DFT results

r²SCAN ΔSCF on r²SCAN+rVV10 geometries run on (-111)-oriented monoclinic HfO2 after surface hydroxylation (2.3 × 10¹⁴ terminal and 2.3 × 10¹⁴ bridging OH groups/cm²), Br atom (in Br2HHfO; bonded to Hf) of the adsorbed product of the step O-HfBr3* + H2O → O-HfBr2(OH)* + HBr (earlier: HfBr4 binds at O-H and loses Br as HBr), coverage 0.76 × 10¹⁴ cm⁻² (remark: its lab check passed, but had no case like this; the product may have lower forms) finished: Br 3d5/2 BE (vs. E_vac of the adsorbate-free surface, one-point calibration to experiment) = 74.06 eV
r²SCAN ΔSCF on r²SCAN+rVV10 geometries run on Br-covered Si(100)-p(2×1) with all dimers doubly occupied (one Br per dimer Si), surface Br atom (bonded to Al of the adsorbate; 2.7 Å above the adsorbate-free surface's top heavy atom) beside reacted AlMe3 (split into C2H6AlBr (with Br from the slab, with no bond to the surface) and CH3 (on Si)), coverage 0.85 × 10¹⁴ cm⁻² (remark: its lab check passed, but had no case like this; other products may be lower) finished: Br 3d5/2 BE (vs. E_vac of the adsorbate-free surface, one-point calibration to experiment) = 74.35 eV